First-principles data

crystal & space group & theory & remark & E_form [eV/atom] \\
\hline
Ti₃MoC₃N & R3m & HSE06 & doubtful: it includes the strain energy of another functional's geometry & -1.0 \\
Cd₂MgZn₃S₆ & Pm & PBEsol & - & -0.8 \\